DFT results

Q: What does CCSD(T)//ωB97X-D3(BJ) give for gaseous IrO2I2 (name: diiododioxoiridium) (remark: not checked against measurements)?
A: The IP_ad (cation rearranges during geometry optimization) is 8.47 eV and the AEA is 4.36 eV.

Q: What does B2GP-PLYP-D3(BJ)//ωB97X-D3(BJ) give for gaseous PdF4 (name: palladium tetrafluoride) (remark: not checked against measurements; a ground state's spin is unsure)?
A: The adiabatic ionization energy (cation is a weakly bound complex of fragments) is 13.59 eV.

Q: What does ωB97M-V//ωB97X-D3(BJ) give for gaseous CH3C(O)CF2 (remark: not checked against measurements)?
A: The IE_ad is 8.66 eV.

Q: What does ωB97M-V//ωB97X-D3(BJ) give for gaseous CH3Si(O)(CH3)OSi(CH3)2OCH3 (remark: not checked against measurements)?
A: The IP_ad (cation rearranges during geometry optimization) is 4.80 eV.

Q: What does CCSD(T)//ωB97X-D3(BJ) give for gaseous NiOI (name: iodooxonickel) (remark: not checked against measurements; lacks the spin-orbit correction)?
A: The IP_ad (cation rearranges during geometry optimization) is 9.34 eV.

Task: estimate the CCSD(T)//ωB97X-D3(BJ) result for gaseous B(NH2) (name: amidoboron) (remark: not checked against measurements).
Answer: IE_ad 9.07 eV

Task: estimate the PBE0-D3(BJ)//ωB97X-D3(BJ) result for gaseous CCl2I (name: dichloroiodomethyl radical).
Answer: IE_ad 7.83 eV

Task: estimate the r2SCAN-D4//ωB97X-D3(BJ) result for gaseous SbH2(NEtMe) (name: (ethylmethylamido)dihydridoantimony) (remark: not checked against measurements; the ion is at best metastable).
Answer: IE_ad 7.24 eV, AEA -0.03 eV and vertical photodetachment energy of the anion 1.04 eV